Ba4IrAg intermetallic [#15]; r²SCAN; V_zz at the Ag nucleus 2.45 ×10²¹ V/m²; asymmetry parameter of the electric field gradient at Ag 0.27
C14H34B18CoOS4 [#1]; r2SCAN+rVV10; average Bader charge of Co 0.52 e; average Bader charge of H -0.26 e; average Bader charge of B 0.79 e; average Bader charge of C -0.44 e; average Bader charge of O -1.41 e; average Bader charge of S 0.36 e
Tl3Ce3InS8 (thallium cerium indium sulfide) [#166]; r2SCAN+rVV10; heat of formation -1.44 eV per atom
MnSn3Te4 (manganese tin telluride) [#65]; r2SCAN+rVV10; calculated bandgap 0.00 eV
NaTlTcF6 [P-31c]; r²SCAN; heat of formation -2.54 eV per atom
La2Ni2Ga intermetallic [#71]; r²SCAN; 5d-projected local density of states at the Fermi level per eV per lanthanum atom 0.70; 4f-projected local density of states at the Fermi level per eV per lanthanum atom 0.098; 3d-projected local density of states at the Fermi level per eV per nickel atom 0.46; 4s-projected local density of states at the Fermi level per eV per gallium atom 0.021; 4p-projected local density of states at the Fermi level per eV per gallium atom 0.63
C4H5O4NS [#2]; r2SCAN+rVV10; nearest-neighbour bond length d(H–N) 1.05 angstrom; nearest-neighbour bond length d(C–H) 1.08 angstrom; nearest-neighbour bond length d(C–O) 1.23 angstrom; nearest-neighbour C–C distance 1.35 angstrom; nearest-neighbour bond length d(O–S) 1.42 angstrom
Ca4Au5Si3 (calcium gold silicide) [#8]; r²SCAN; heat of formation -0.76 eV per atom
MgNi6Sn6 intermetallic [#191]; r²SCAN; real part of the dielectric constant at a wavelength of 633 nm 0.38; imaginary permittivity ε″ at 633 nm 19
YAuAl intermetallic [#62]; r²SCAN; L* (CIELAB colour) 77; colour parameter a* 3; color parameter b* 7; chroma (C*_ab) 7
Ti8Mo2Ir intermetallic [#12]; r²SCAN; reflectivity (450 nm) 53 %; reflectivity (550 nm) 55 %; reflectivity (633 nm) 56 %; reflectivity (650 nm) 56 %
SrIr2Ga2B (strontium iridium gallium boride) [#123]; r²SCAN; reflectivity (450 nm) 41 %; reflectivity (550 nm) 39 %; reflectivity (633 nm) 47 %; reflectivity (650 nm) 46 %
LiCuI2 (lithium copper iodide) [#122]; r2SCAN+rVV10; V_zz at the Li nucleus 0.012 ×10²¹ V/m²; asymmetry parameter of the electric field gradient at Li 0.00; size of the Li NMR quadrupolar coupling C_Q 0.012 MHz; highest-frequency Li NQR line 0.006 MHz; V_zz at the Cu nucleus -0.181 ×10²¹ V/m²; asymmetry parameter of the electric field gradient at Cu 0.00
RbKZnPb [Amm2]; r²SCAN; electronic band gap at the r2SCAN level without SOC 0.43 eV
Sr3Rh2Au2Ge4 (strontium rhodium gold germanide) [#71]; r²SCAN; Rh 4d electron count per atom (filled states) 8.5; occupied Rh 4d band center relative to the Fermi level -2.98 eV; Au 5d electron count per atom (filled states) 9.7; occupied Au 5d band center relative to the Fermi level -5.20 eV; Ge 4s electron count per atom (filled states) 1.5; occupied Ge 4s band center relative to the Fermi level -9.01 eV
Ba2Rh2SnSi (barium rhodium tin silicide) [#99]; r2SCAN+rVV10; d ln μ/d ln V of the magnetic moment μ -1.22; bulk modulus 24.4 GPa
Y6Si2Te3S [C2/m]; r2SCAN+rVV10; heat of formation -1.55 eV per atom
Zn6Ga2Al intermetallic [#12]; r²SCAN; size of the Al NMR quadrupolar coupling C_Q 5.33 MHz; highest-frequency Al NQR line 1.58 MHz
RbF4 (rubidium fluoride) [#1]; r²SCAN; rigidity modulus 5.6 GPa; Young's modulus 14.8 GPa; Poisson ratio (ν) 0.33; density ρ 2.98 g/cm³; bulk modulus 14.4 GPa; elastic anisotropy index Aᵁ 2.8
HgNp(SO4)2 [P-3m1]; r2SCAN+rVV10; absolute local spin moment on Np including SOC 2.47 μB
Mg3PtAu2Ga3 [P-62m]; r²SCAN; Ga 4p electron count per atom (filled states) 2.7; occupied Ga 4p band center relative to the Fermi level -3.49 eV
Sc4ZrAg3 [P4/mmm]; r²SCAN; elastic constant C11 104 GPa; elastic constant C12 49.8 GPa; elastic constant C13 73.0 GPa; elastic constant C33 80.4 GPa; elastic constant C44 47.5 GPa; elastic constant C66 34.5 GPa
Sr4Bi3 intermetallic [#220]; r2SCAN+rVV10; size of the Bi NMR quadrupolar coupling C_Q 114 MHz; highest-frequency Bi NQR line 19.0 MHz
tavorite iron(III) sulfate fluoride [#15]; r2SCAN+U shifted to the HSE06 gap; principal refractive index at 589 nm (59° from a) 1.77; refractive index n along [010] at λ = 589 nm 1.84; principal index of refraction at λ = 589 nm with vibration direction 29° from c 1.87
K3PuF6 (potassium plutonium fluoride) [#14]; r2SCAN+U; absolute local spin moment on Pu including SOC 4.22 μB; net spin moment with SOC 4.86 μB per formula unit
NiPdO3 (nickel palladium oxide) [#44]; r2SCAN+U; Ni 3d electron count per atom (filled states) 8.2; occupied Ni 3d band center relative to the Fermi level -3.18 eV; Pd 4d electron count per atom (filled states) 7.9; occupied Pd 4d band center relative to the Fermi level -4.24 eV; O 2p electron count per atom (filled states) 4.9; occupied O 2p band center relative to the Fermi level -3.82 eV
BaFeN3 [Cmcm]; r²SCAN; separation of the two highest valence bands in the VBM spin channel 0.77 eV
Ti3Zn2Al2 intermetallic [#65]; r²SCAN; V_zz at the Zn nucleus 4.46 ×10²¹ V/m²; asymmetry parameter of the electric field gradient at Zn 0.44; size of the Zn NMR quadrupolar coupling C_Q 13.1 MHz; highest-frequency Zn NQR line 3.81 MHz; V_zz at the Al nucleus -2.19 ×10²¹ V/m²; asymmetry parameter of the electric field gradient at Al 0.25
ScRuAs [P-62m]; r²SCAN; ρ × λ (worst axis) 101 ×10⁻¹⁶ Ω m²
Sb2Te5 [#12]; r2SCAN+rVV10; hydrostatic pressure coefficient of the energy gap -389 meV/GPa; calculated band gap volume deformation potential 2.21 eV; calculated dE_g^dir/d ln V 2.14 eV; bulk modulus 5.7 GPa
Nb3VSn2C2 (niobium vanadium tin carbide) [#156]; r²SCAN; L* (CIELAB colour) 74; colour parameter a* 2; color parameter b* 1; chroma (C*_ab) 3
Ac2SbH3 [#12]; r2SCAN shifted to the HSE06 gap; n_∞ 3.08; optical dielectric constant 9.46; optical constant n at 589 nm 3.76; optical anisotropy Δn in the long-wavelength limit 0.112; birefringence (λ = 589 nm) 0.227; lowest photon energy with direct absorption coefficient α_dir ≥ 1 μm⁻¹ 1.56 eV